When Y$_{3}$Ag$_{2}$AuMg$_{3}$ [No. 38] is calculated with AM05 (remark: doubtful: it includes the strain energy of another functional's geometry), the YAgMg–YAuMg mixing energy (P-62m endmembers as reference) is 0.116 meV/atom.
We ran DFT-r2SCAN on Y3AgAu2Mg3 [Amm2] (remark: doubtful: the cell and its end members may not have kept one structure) and found that its YAgMg–YAuMg mixing energy (P-62m endmembers as reference) is -1.233 meV/atom.